Simulation summary

At the r2SCAN level, ordered Ga0.75Al0.25P(001) surface (I-42m) shows a surface energy per unit area of 1.24 J/m2.

According to HSE06, Al4Ge3Sb4SiO24 (Cmm2) has a calculated energy gap including spin-orbit interaction of 4.06 eV.

According to the study of adsorption in HSE06+D4 (starting from r2SCAN+rVV10's structures), Sc3TlS5(100) surface (P2_1/m) has an E_ads of CO (HSE06+D4) of -0.56 eV.

According to r2SCAN+rVV10, Bi2SeS2(100) surface (Pnma) has an ionization potential (IP) of 5.62 eV.